DFT results

Calculations on (CO<sub>2</sub>)<sub>2</sub>(SO<sub>3</sub>) in P2<sub>1</sub> with r2SCAN+rVV10 yield a hole self-trapping energy of 0.35 eV and a depth of the self-trapped hole's level of 1.07 eV.
With r2SCAN meta-GGA, we obtain for Cs<sub>2</sub>CuAlCl<sub>5</sub>F in P-1 a hole self-trapping energy of 1.30 eV and a depth of the self-trapped hole's level of 2.46 eV.
Calculations on Li<sub>2</sub>MgBr<sub>4</sub> in Fmmm with r2SCAN+rVV10 yield a hole self-trapping energy of 0.60 eV, a depth of the self-trapped hole's level of 1.97 eV and a hole hopping barrier of 0.09 eV.
Calculations on NaMg<sub>23</sub>ON<sub>7</sub>F<sub>24</sub> in P4mm with r2SCAN+rVV10 yield a hole self-trapping energy of 1.28 eV and a depth of the self-trapped hole's level of 2.65 eV.
Calculations on calcium metaniobate in Pnma with r2SCAN meta-GGA yield a hole self-trapping energy of 0.82 eV and a depth of the self-trapped hole's level of 2.07 eV.
Calculations on NaSnOF<sub>3</sub> in P2<sub>1</sub>/c with r2SCAN meta-GGA yield a hole self-trapping energy of 1.27 eV and a depth of the self-trapped hole's level of 2.83 eV.
With r2SCAN meta-GGA, we obtain for Ga(OH)2Cl in P1 a hole self-trapping energy of 1.23 eV and a depth of the self-trapped hole's level of 3.02 eV.
With r2SCAN meta-GGA, we obtain for Rb6V2O7(O2) in P21 a hole self-trapping energy of 1.18 eV and a depth of the self-trapped hole's level of 2.47 eV.
Calculations on ZnBe<sub>2</sub>O<sub>3</sub> in Cmc2<sub>1</sub> with r2SCAN meta-GGA yield a hole self-trapping energy of 0.41 eV and a depth of the self-trapped hole's level of 1.14 eV.
Calculations on LuAP (LuAP) with r2SCAN meta-GGA yield a hole self-trapping energy of 0.46 eV and a depth of the self-trapped hole's level of 1.40 eV.
Calculations on K<sub>2</sub>HfO<sub>2</sub>(O<sub>2</sub>) in C2/c with r2SCAN meta-GGA yield a hole self-trapping energy of 1.56 eV, a depth of the self-trapped hole's level of 3.20 eV and a depth of the level of a hole self-trapped on O of 3.20 eV.
Calculations on LiPa<sub>3</sub>O<sub>8</sub> in Pm-3m with r2SCAN meta-GGA yield a hole self-trapping energy of 0.16 eV and a depth of the self-trapped hole's level of 0.65 eV.
Calculations on RbScO<sub>2</sub> in P6<sub>3</sub>/mmc with r2SCAN meta-GGA yield a hole self-trapping energy of 0.49 eV and a depth of the self-trapped hole's level of 1.50 eV.
With r2SCAN meta-GGA, we obtain for Ba<sub>4</sub>Al<sub>6</sub>O<sub>12</sub>(O<sub>2</sub>) in R3m a hole self-trapping energy of 1.48 eV, a depth of the self-trapped hole's level of 2.93 eV and a depth of the level of a hole self-trapped on O of 2.93 eV.
With r2SCAN meta-GGA, we obtain for KAgY<sub>2</sub>F<sub>8</sub> in P2<sub>1</sub>/m a hole self-trapping energy of 1.86 eV and a depth of the self-trapped hole's level of 3.84 eV.
With r2SCAN meta-GGA, we obtain for Rb2TlAsO3 in P213 (remark: no self-trapped carrier was found) a hole self-trapping energy of 0.00 eV.